Task: estimate the ωB97M-V//r2SCAN+rVV10 result for the reaction Zr* + 4 F* + H2O(g) → Zr vacancy + ZrF3(OH)(g) + HF(g) at a top Zr atom (originally bonded to 6 F; already out on the surface, 6.4 Å from its lattice site) on F-covered monoclinic ZrO2(-111), 18.0 F atoms/nm² (on a reconstructed surface, cell area 1.33 nm²) (remark: r2SCAN+rVV10 missed its lab check on which materials etch; the surface has many rebuilt forms, and lower ones may exist; the surface is metastable, as it has a lower form).
Answer: ΔE_overall per atom removed 3.01 eV

Task: estimate the HSE06 on r2SCAN geometries result for an O atom (bonded to 4 In at 2.13 to 2.31 Å) in a-In–Ga–Zn–O with cation ratio In:Ga:Zn = 3:1:1 (defect-free, melt-quenched sample 8) (remark: such values missed their lab check; a learned potential made the glass).
Answer: NQCC C_Q for ¹⁷O -3.17 MHz

Task: estimate the RPBE//rev-vdW-DF2 result for the reaction Ni(CH3CH(CH2)CH3)(tmeda)Cl* → Ni(CH3C(CH2)CH3)(tmeda)Cl* + H* on Al-terminated Ni2Al3(10-11) (tmeda: tetramethylethylenediamine) (remark: further bonds break past the saddle).
Answer: reaction barrier measured from the adsorbed reactant 0.99 eV

Task: estimate the HSE06 result for molybdenum at an interstitial site in 4H-SiC (4H polytype, charge +2, spin 1, about Cs symmetry, nucleus: Mo with 6 C at 2.13 to 2.30 Å and 6 Si at 2.20 to 2.57 Å, part of the defect and with the most spin) (remark: the ground state is unsure).
Answer: spin-up minus spin-down electron count in the atom's Voronoi cell 1.088 electrons, spin-up minus spin-down s occupation in the atom's PAW sphere 0.005 electrons, net p-electron spin within the atom's projector augmented-wave sphere 0.001 electrons, d-projected spin magnetization within the atom's PAW sphere 0.966 electrons and f-electron spin density integrated over the atomic PAW sphere 0.001 electrons